DFT results

crystal & symmetry & functional & net magnetic moment μ [μB per atom] \\
\hline
chalcopyrite AuInS$_{2}$ & - & r²SCAN+rVV10 & 0.00 \\
HgBrCl & Pnma & rev-vdW-DF2 & 0.00 \\
SrMnO$_{2}$ & Cmcm & r2SCAN & 0.50 \\
NbNS4 & P-1 & vdW-DF-cx & 0.00 \\